Computed values

Crystal  Symmetry  System  Method  Remark  Result
α-aluminum(III) oxide  R-3c  Si_{Al}-Cl_{O} pair, charge -1, spin 1/2, about C1 symmetry, nucleus: Al with 5 O at 1.80 to 1.99 Å and 1 Cl at 2.13 Å, 4.49 Å from the atom with the most spin  r2SCAN on HSE06 geometries  -  quadrupole coupling constant CQ(²⁷Al) -4.72 MHz; spin density integrated over the atom's Voronoi cell 0.010 electrons
Hf0.5Zr0.5O2 + 6.25 at.% Eu (cation basis), orthorhombic Pbca, antipolar, with 1.56% of O sites empty to balance the dopant charge  -  cell and ions relaxed to zero stress, single Hf15Zr15Eu2O63 SQS cell  HSE06 on r2SCAN+rVV10 geometries  not checked against measurements; 4f levels left out  HOMO energy relative to the polar Pca2_1 phase, anion-aligned -0.08 eV; CBM relative to the polar Pca21 phase's CBM, anion-aligned 0.07 eV
vapor-phase conversion of ScHBr2 and BH3 into ScH2Br and BH2Br by exchange of ligands  -  -  ωB97X-D3(BJ)  -  distance between the Sc and Br atoms of the reacting bond in the first reactant 2.43 Å; MBO of the reacting Sc–Br bond in reactant 1 1.06; Hirshfeld stockholder charge of the first reactant's scandium atom 0.65 e; length of the reacting B–H bond in the second reactant 1.20 Å; Mayer's bond order for the reacting boron-hydrogen bond in the second-listed reactant 0.98; q_Hirshfeld(B) in reactant 2 0.18 e
c-elemental silicon  -  Cl_{i} center, charge 0, spin 1/2, about C2 symmetry, nucleus: Cl with 2 Si at 2.17 Å, part of the defect, 2.17 Å from the atom with the most spin  DD-PBE0 on HSE06 geometries  the cell is far too small for this state; sensitive to the k-mesh  ³⁵Cl nuclear quadrupole coupling constant e²qQ/h -34.5 MHz; spin density integrated over the atom's Voronoi cell 0.006 electrons
fluorinated m-ZrO2(-111) with 18.0 F/nm²  -  reaction Zr(C2H5)* + F* + Zn(C2H5)2(g) → Zr(C2H5)2* + ZnF(C2H5)(g) at a top Zr atom (originally bonded to 6 F; already out on the surface, 6.4 Å from its lattice site), after surface restructuring, in a cell of 1.33 nm²  r2SCAN+rVV10  not checked against measurements; includes a rearrangement of the surface; the surface has many rebuilt forms, and lower ones may exist; the surface is metastable, as it has a lower form  reaction energy of the ligand's uptake 1.38 eV
free-standing graphene with a trivacancy  -  in a periodic sheet of 69 atoms  r2SCAN+rVV10  -  total spin moment Ms 1 μB; radius of the widest straight channel through the sheet (to the nuclei) 1.90 Å; out-of-plane buckling 0.00 Å; largest displacement of an atom as the defect relaxes 0.47 Å
a Ga dangling bond (backed by three N) near the interface of SiO2 on the polar faces of GaN  -  0.7 Å into the GaN from interface 1, the Ga face, (0001), of GaN against SiO2, total charge 0, reaction: Ga• + NH3 → Ga-NH2 + H  DFT-HSE06  one path at one site in one model; the dangling bond's spin starts on another atom; the released atom ends up bonded, not free; only one step of a longer route, starting from an intermediate; not checked against measurements  forward barrier height 1.53 eV; reverse energy barrier 0.28 eV; reaction energy, ΔE 1.24 eV
monoclinic zirconium(IV) oxide  -  Ti_{Zr}-Hf_{Zr} pair, charge -2, spin 1, about C1 symmetry, nucleus: Ti with 7 O at 2.15 to 2.34 Å, part of the defect and with the most spin  DD-PBE0 on HSE06 geometries  -  spin density integrated over the atom's Voronoi cell 1.555 electrons